At the DFT-PBE level, a Mg2BaP2(11-20) slab (P-3m1, #164) (film thickness 8.8 Å) shows a mean nearest-neighbour (NN) spacing of 2.681 Å, a vertical distance between the film's topmost and bottommost nuclei of 6.634 Å and a minimum interatomic distance of 2.524 Å.
At the HSE06@PBE level, a (111) film of Rb2S (about 9 Å thick, with Na for the outermost Rb) shows an electron affinity (EA) of 2.35 eV.
At the SCAN level, Fe3GaO6 (R3, #146) shows a density of states within about 0.4 eV of the Fermi energy of 0.447 states/eV per atom, a spin polarization near the Fermi level of -28.30 % and a largest atomic spin magnetic moment of 4.019 μB.
According to GFN1-xTB (tight binding), the point defect V(Se)× (site 3 of 4) in W3NbS4Se4 (P3m1, #156) (supercell size: 36 atoms) has a density of states within about 0.4 eV of the Fermi energy of 0.295 states/eV per atom.
At the DFT-PBE level, spinel CdFe2O4 (Fd-3m) (remark: doubtful) shows a density of states within about 0.4 eV of the Fermi energy of 0.381 states/eV per atom.
According to DFT-PBE, an orthorhombic MgSiN2(010) slab (film thickness 6.5 Å) has a VBM depth below vacuum of 5.39 eV.
According to DFT (LDA), the point defect N(O) (next to 3 Ga) in AlGaO3 (Cm, #8) (N doping level: 16.7%) has a total magnetic moment per cell of 1 μB and a largest atomic spin magnetic moment of 0.712 μB.
According to PBE+D3(BJ), the point defect Ta(Nb) in WNbS2Se2 (P-6m2, #187) (1-in-4 replacement) has a substitution energy of 0.15 eV.
According to TPSS, a film, in (11-20) orientation, of PtK2C2 (roughly 10 angstroms thick, using the ordered phase's crystallographic axes, outermost potassium atoms replaced by rubidium) has an electron affinity (EA) of 1.07 eV.
At the PET-OMat-S (machine-learned potential) level, the point defect V(Ni)× in NiCo2Si6 (P-3m1, #164) (36 atoms per supercell, pure elements as reference) shows a ΔEf of 2.44 eV.
At the optB86b-vdW level, TiSe (Pnma, #62) shows a density of states within about 0.2 eV of the Fermi energy of 0.585 states/eV per atom.
According to DFT-PBEsol, the point defect Ti(Hf) in AuHf2 (I4/mmm, #139) (-0.75% biaxial strain in the (001) plane, 1/18 doping) has a cell parameter a of 3.185 Å, a c-axis length of 11.60 Å, an average nearest-neighbor distance at the 12-coordinate dopant site of 3.021 Å and a lattice volume change on a per-atom basis of -0.611 %.